Computed values

intermetallic RhPd2Pt2 (C2/m) by r2SCAN + spin-orbit coupling → magnetic anisotropy field 18 T
rubidium gold sulfide (Rb6Au2S) (Pnnm) by r2SCAN → field gradient Vzz (Au) 2.04 ×10²¹ V/m², field gradient's asymmetry (Au) 0.53, quadrupole coupling size (Au) 27.0 MHz, highest NQR line (Au) 14.1 MHz
BiGaTeO6 (P312), Pb_Bi, defect formation energy minimized over growth conditions by r2SCAN with HSE06 band edges → formation energy with Fermi level at valence band top (charge +1) 0.06 eV
lithium neptunium chloride (LiNpCl6) (C2/m) by r2SCAN+rVV10 shifted to the HSE06 gap → refractive index at long wavelengths 1.93, electronic permittivity 3.72, refractive index at 589 nm 2.02, birefringence at long wavelengths 0.064, birefringence at 589 nm 0.088, onset of direct absorption at 1 per μm 3.00 eV